DFT results

Formula & Symmetry & Functional & Bandwidth of hyperbolic dispersion [eV] & Interband ε$_2$ averaged over 800–2500 nm \\
\hline
Ba$_2$AuIn$_5$ & Cmcm & r²SCAN & 0.00 & 40 \\
Sr2PdIn2 & C2/m & r²SCAN & 0.00 & 33 \\
TaWMo & I4mm & r²SCAN & 0.00 & 35 \\
CoNi$_5$ & Cmmm & r²SCAN & 0.00 & 37 \\